{"formula": "gaseous SnH2Br2", "case": "name: dibromodihydridotin", "xc": "ωB97M-V//ωB97X-D3(BJ)", "Br 4p character of the orbital vacated on vertical ionization [%]": 99, "RMS radius of the vertically ionized orbital [angstrom]": 2.3}
{"formula": "gaseous TaCl3Br2", "case": "name: dibromotrichlorotantalum", "xc": "ωB97M-V//ωB97X-D3(BJ)", "Br 4p character of the orbital vacated on vertical ionization [%]": 70, "Cl 3p character of the orbital vacated on vertical ionization [%]": 30, "RMS radius of the vertically ionized orbital [angstrom]": 2.1}